{"compound": "Ru2IrSi3", "space_group": "P4/mmm", "method": "DFT (r2SCAN)", "ΔEf [eV per atom]": -0.5}